| Formula | Symmetry | Functional | Absorptive part of the interband relative permittivity at 3 eV | Absorptive part of the interband relative permittivity at 5 eV |
|---|---|---|---|---|
| Zn5Ba3 | P63/mmc | r2SCAN meta-GGA | 12 | 4.2 |
| RuFePuU | F-43m | r2SCAN meta-GGA | 23 | 14 |
| Ca3Rh | Pnma | r2SCAN meta-GGA | 7.1 | 2.3 |
| NiZnGa2 | Cmcm | r2SCAN meta-GGA | 27 | 8.0 |